Sc2Si2N4Se (Pbca)
functional: r²SCAN+rVV10
formation enthalpy: -1.64 eV per atom

IrI2Br2 (P-1)
functional: r²SCAN+rVV10
theoretical min. direct gap: 0.97 eV

MgMn2Te3 (Cmc2_1)
functional: r²SCAN+rVV10
net magnetic moment μ: 0.00 μ_B/atom

Ag3NiNbO5 (P-1)
functional: r²SCAN+U
density: 6.76 g/cc
decomposition energy (negative if stable): 11 meV per atom